Within r²SCAN+rVV10, C3H4AgN3 [No. 33] (remark: without LO-TO splitting) is found to have an ω$_{max}$(Γ) of 3262 cm-1.
Within r²SCAN+SOC, Ag2HgSnTe2Se2 [Fmm2] (remark: The undoped crystal's own electrons and holes change the coefficient by 10 μV/K or more up to 10¹⁹ per cm³ at 300 K, up to 10²⁰ at 600 K and up to 10²⁰ at 900 K, and the second set's often at heavier doping and lower temperature too. Those values, of which some even have their sign reversed, hang on the overlap, and on giving electrons and holes the same relaxation time. r2SCAN can close a real gap. HSE06 gives these bands a gap of 0.12 eV) is found to have a Seebeck coefficient S$_c$ of the undoped material at 300 K of -70 uV/K, a Seebeck coefficient S$_c$ of the undoped material at 600 K of -72 uV/K and a Seebeck coefficient S$_c$ of the undoped material at 900 K of -81 uV/K.